When reacted Zr(NMe2)4 (turned into C8H26N4Zr (with H2 from the slab, on O)) on α-cristobalite SiO2(101) with 4.9 single silanols per nm² (coverage 0.61 per nm²) is calculated with r²SCAN on r²SCAN+rVV10 geometries (remark: other products may be lower), the shift of the vacuum level by the adsorbate (relative to the adsorbate-free surface) is -1.04 eV.

We ran r²SCAN on r²SCAN+rVV10 geometries on reacted 1,3-dimethylimidazol-2-ylidene (turned into C5H9N2 (with H from the slab, with no bond to the surface)) on Si(100)-(2×1) with one OH and one H coadsorbed on each dimer in a non-alternating arrangement along the row (coverage 0.85 × 10¹⁴ cm⁻²) (remark: other products may be lower) and found that its shift of the vacuum level by the adsorbate (relative to the adsorbate-free surface) is -1.26 eV.